DFT results

Calculations on Tc on Ge's site in rutile GeO2 in P42/mnm (charge +2, spin 1/2, about D2h symmetry) with PBEsol on HSE06 geometries yield a total spin population on the Ge atoms of 0.06 electrons, a total spin population on the O atoms of 0.21 electrons and a total spin population on the Tc atoms of 0.73 electrons.